Computed values

When Mg2Rh2AgZn5 [P4/mbm, tetragonal] is calculated with DFT-r2SCAN, the plasma frequency is 3.82 eV, the rms Fermi velocity is 5.51 ×10⁵ m/s, the resistivity times mean free path is 21.6 ×10⁻¹⁶ Ω m², the lowest plasma frequency is 3.23 eV, the highest plasma frequency is 4.78 eV and the resistivity times mean free path along best axis is 14.8 ×10⁻¹⁶ Ω m².